{"compound": "amorphous In-Zn mixed oxide with a molar In-to-Zn ratio of 5:1", "system": "O atom (neighbours Zn at 1.97 Å (which has 4 O), In at 2.10 Å (5 O), Zn at 2.10 Å (4 O), In at 2.33 Å (6 O); 1.61 Å from the defect) at an O vacancy (charge +2; the missing O was bonded to 1 In and 2 Zn; nearest metals Zn at 2.0 Å, Zn at 2.1 Å, In at 2.3 Å, Zn at 3.2 Å and In at 3.6 Å)", "method": "LAK with a full core hole on r²SCAN geometries", "remark": "such values missed their lab check; a learned potential made the glass", "shift in the O K-edge absorption threshold with respect to the same atom without the defect [eV]": 0.01, "O K-edge XANES centroid shift (same atom, with defect minus without) [eV]": 0.75}
{"compound": "amorphous Ga-Zn mixed oxide with a molar Ga-to-Zn ratio of 1:2", "system": "O atom (neighbours Zn at 1.94 Å (which has 3 O), Ga at 1.95 Å (4 O), Zn at 2.02 Å (4 O), Zn at 2.14 Å (5 O); 3.47 Å from the defect) at an O vacancy (charge +2; the missing O was bonded to 1 Ga and 3 Zn; nearest metals Zn at 2.3 Å, Zn at 2.4 Å, Zn at 2.7 Å, Ga at 3.0 Å and Ga at 3.5 Å)", "method": "r²SCAN with half a core hole", "remark": "such values missed their lab check; a learned potential made the glass", "shift in the O K-edge absorption threshold with respect to the same atom without the defect [eV]": -0.17, "O K-edge XANES centroid shift (same atom, with defect minus without) [eV]": -0.06}
{"compound": "a-In–Ga–Zn–O with cation ratio In:Ga:Zn = 1:1:4", "system": "O atom (of those within 4 Å) whose 1s level changes most at an O vacancy (charge +2)", "method": "r²SCAN with a full core hole", "remark": "such values missed their lab check; a learned potential made the glass; some sites include a lasting rearrangement of the glass", "site-averaged O K-edge onset shift ΔE_onset for O bonded to 1 Ga and 3 Zn (4 sites, relative to the same atom in the defect-free cell) [eV]": 0.34, "mean change in the O K-edge absorption threshold of each atom on introducing the defect, over the 5 O atoms bonded to 1 In, 1 Ga and 1 Zn [eV]": -0.35, "shift of the O K-edge absorption onset relative to the same atom without the defect, mean over the 4 sites bonded to 4 Zn [eV]": -0.27, "O K-edge absorption centroid shift relative to the same atom without the defect, averaged over 24 sites [eV]": -0.12, "O K-edge XAS center-of-mass shift relative to the same atom with no defect (bottom of the range over 24 sites) [eV]": -0.81, "O K-edge absorption centroid shift relative to the same atom without the defect, maximum over 24 sites [eV]": 0.20}
{"compound": "Ga₂O₃ (amorphous)", "system": "O atom (neighbours Ga at 1.90 Å (which has 4 O), Ga at 1.94 Å (4 O), Ga at 1.98 Å (5 O); 1.47 Å from the defect) at an O vacancy (charge +2; the missing O was bonded to 4 Ga; nearest metals Ga at 2.1 Å, Ga at 2.1 Å, Ga at 2.3 Å, Ga at 2.4 Å and Ga at 3.1 Å)", "method": "r²SCAN with half a core hole", "remark": "such values missed their lab check; a learned potential made the glass", "shift in the O K-edge absorption threshold with respect to the same atom without the defect [eV]": -0.02, "O K-edge XANES centroid shift (same atom, with defect minus without) [eV]": -0.29}
{"compound": "amorphous InGaZnO₄ cooled from the melt at 3 K/ps", "system": "O atom (neighbours Zn at 1.94 Å (which has 4 O), Zn at 2.03 Å (4 O), Zn at 2.11 Å (4 O), In at 2.13 Å (6 O); 3.46 Å from the defect) at an O vacancy (charge +2; the missing O was bonded to 2 In and 2 Zn; nearest metals Zn at 2.1 Å, In at 2.2 Å, In at 2.3 Å, Zn at 2.5 Å and Ga at 2.7 Å)", "method": "r²SCAN with a full core hole", "remark": "such values missed their lab check; a learned potential made the glass; includes a lasting rearrangement of the glass", "shift in the O K-edge absorption threshold with respect to the same atom without the defect [eV]": 0.35, "O K-edge XANES centroid shift (same atom, with defect minus without) [eV]": -0.14}
{"compound": "amorphous In-Ga-Zn oxide (In:Ga:Zn = 10:1:1)", "system": "O atom (neighbours In at 2.06 Å (which has 5 O), In at 2.09 Å (6 O), In at 2.09 Å (6 O); 2.95 Å from the defect) at an O vacancy (charge 0; the missing O was bonded to 4 In; nearest metals In at 1.7 Å, In at 2.0 Å, In at 2.5 Å, In at 2.9 Å and Zn at 3.7 Å)", "method": "r²SCAN with a full core hole", "remark": "such values missed their lab check; a learned potential made the glass", "shift in the O K-edge absorption threshold with respect to the same atom without the defect [eV]": -0.31, "O K-edge XANES centroid shift (same atom, with defect minus without) [eV]": -0.07}
{"compound": "amorphous Ga-Zn mixed oxide with a molar Ga-to-Zn ratio of 1:1", "system": "O atom (of a hydroxyl; neighbours Ga at 1.89 Å (which has 4 O), Zn at 2.01 Å (4 O), Zn at 2.25 Å (4 O); H at 1.011 Å; 1.01 Å from the defect) at interstitial H (charge +1; as a hydroxyl; nearest metals Ga at 2.3 Å, Zn at 2.4 Å, Zn at 2.5 Å, Ga at 2.7 Å and Ga at 2.8 Å)", "method": "LAK with a full core hole on r²SCAN geometries", "remark": "such values missed their lab check; a learned potential made the glass", "shift in the O K-edge absorption threshold with respect to the same atom without the defect [eV]": 1.85, "O K-edge XANES centroid shift (same atom, with defect minus without) [eV]": 1.08}
{"compound": "amorphous In-Zn mixed oxide with a molar In-to-Zn ratio of 1:2", "system": "O atom (neighbours Zn at 1.98 Å (which has 4 O), In at 2.06 Å (5 O), In at 2.10 Å (5 O); 2.53 Å from the defect) at an O vacancy (charge 0; the missing O was bonded to 2 In and 2 Zn; nearest metals In at 2.0 Å, Zn at 2.0 Å, Zn at 2.1 Å, In at 2.4 Å and Zn at 3.4 Å)", "method": "LAK with a full core hole on r²SCAN geometries", "remark": "such values missed their lab check; a learned potential made the glass; it may ionize in a larger cell", "shift in the O K-edge absorption threshold with respect to the same atom without the defect [eV]": -0.11, "O K-edge XANES centroid shift (same atom, with defect minus without) [eV]": -0.12}
{"compound": "a-In–Ga–Zn–O with cation ratio In:Ga:Zn = 2:1:2", "system": "O atom (of a hydroxyl; neighbours Zn at 1.94 Å (which has 4 O), In at 2.06 Å (5 O); H at 0.987 Å; 0.99 Å from the defect) at interstitial H (charge +1; as a hydroxyl; nearest metals Zn at 2.5 Å, In at 2.7 Å, Zn at 2.7 Å, In at 2.8 Å and In at 3.5 Å)", "method": "LAK with a full core hole on r²SCAN geometries", "remark": "such values missed their lab check; a learned potential made the glass; includes a lasting rearrangement of the glass", "shift in the O K-edge absorption threshold with respect to the same atom without the defect [eV]": 2.17, "O K-edge XANES centroid shift (same atom, with defect minus without) [eV]": 1.12}
{"compound": "amorphous In-Ga mixed oxide with a molar In-to-Ga ratio of 1:2", "system": "O atom (neighbours Ga at 1.88 Å (which has 5 O), In at 2.16 Å (5 O), In at 2.20 Å (5 O), Ga at 2.20 Å (5 O); 1.39 Å from the defect) at an O vacancy (charge 0; the missing O was bonded to 2 In and 2 Ga; nearest metals In at 1.8 Å, Ga at 2.1 Å, Ga at 2.1 Å, In at 2.6 Å and Ga at 3.3 Å)", "method": "LAK with a full core hole on r²SCAN geometries", "remark": "such values missed their lab check; a learned potential made the glass", "shift in the O K-edge absorption threshold with respect to the same atom without the defect [eV]": 0.55, "O K-edge XANES centroid shift (same atom, with defect minus without) [eV]": -0.37}
{"compound": "amorphous In-Zn mixed oxide with a molar In-to-Zn ratio of 1:3", "system": "O atom (neighbours Zn at 1.99 Å (which has 3 O), Zn at 2.06 Å (4 O), In at 2.12 Å (5 O), In at 2.19 Å (6 O); 2.0 Å from the defect) at an O vacancy (charge 0; the missing O was bonded to 3 In and 1 Zn; nearest metals In at 1.8 Å, In at 2.0 Å, Zn at 2.5 Å, In at 2.7 Å and In at 3.5 Å)", "method": "r²SCAN with a full core hole", "remark": "such values missed their lab check; a learned potential made the glass; it may ionize in a larger cell", "shift in the O K-edge absorption threshold with respect to the same atom without the defect [eV]": -0.31, "O K-edge XANES centroid shift (same atom, with defect minus without) [eV]": -0.55}
{"compound": "amorphous In-Zn mixed oxide with a molar In-to-Zn ratio of 1:1", "system": "O atom (neighbours Zn at 1.93 Å (which has 3 O), In at 2.19 Å (6 O), In at 2.20 Å (6 O), In at 2.32 Å (5 O); 2.56 Å from the defect) at an O vacancy (charge +2; the missing O was bonded to 2 In and 2 Zn; nearest metals Zn at 2.4 Å, In at 2.5 Å, Zn at 2.7 Å, In at 2.8 Å and Zn at 2.9 Å)", "method": "r²SCAN with a full core hole", "remark": "such values missed their lab check; a learned potential made the glass", "shift in the O K-edge absorption threshold with respect to the same atom without the defect [eV]": -0.09, "O K-edge XANES centroid shift (same atom, with defect minus without) [eV]": 0.06}